[PBEsol] MnRh2In (R-3m): electronic density of states near the Fermi level (within about 0.4 eV) = 0.560 states/eV per atom, maximum spin magnetic moment on a single atom = 3.763 μB